compound  space group  case  functional  remark  result
CaBaGe  Pnma  -  r²SCAN  -  total magnetic moment per atom 0.0 μ_B/atom
GaRuYSb3  Cmce  -  r2SCAN+rVV10  -  enthalpy of formation -0.5 eV atom⁻¹
Sc2FeCuO5  P63/mmc  -  r2SCAN+U  -  mass per unit volume 4.45 g/cm3; formation energy with respect to competing phases 28 meV per atom
Cr2GeTe3  P21/m  -  r2SCAN+rVV10  the magnetic order is undecided  total magnetic moment per atom 1.1 μ_B/atom
arsenic selenide  C2/m  (201) slab  r2SCAN+D4  -  surface energy σ 0.2 J/m²
InNiPd2  Fm-3m  -  GGA-PBEsol  -  enthalpy of formation -0.3 eV atom⁻¹
TlCaCd4O7H6F5  Pm  (11-2) slab  r2SCAN+rVV10  -  surface energy σ 0.7 J/m²
chlorine cyanide  Pmmn  -  r²SCAN  -  shear elastic modulus 4 GPa; elastic modulus 10 GPa